Computed values

Formula, Space group, Theory, Average volume per atom [A^3/atom]
In2PtSr2, C2/m, r2SCAN, 29.4
RuNd6Br10, P-1, r2SCAN+rVV10, 33.4
C8H8CuN2O6, P2_1/c, r2SCAN+rVV10, 9.8
InCoSc2C, P4/mmm, r2SCAN, 16.2